r2SCAN predicts that Se substituting for O (site 3 of 3) in Ta2O5 (Cmmm) (5% Se) has a calculated maximum gap around the Fermi energy of 1.933 eV and a calculated HOMO-LUMO energy gap ΔE$_{HL}$ of 1.933 eV. Experimentally, undoped Ta2O5 (phase not stated) has a band gap of 4.0 eV (approximate). r2SCAN gives a (100) film of BaGa3Al (about 11 Å thick) (remark: doubtful) a D(E) averaged from about 0.2 eV below to about 0.2 eV above E$_F$ of 0.454 states/eV per atom.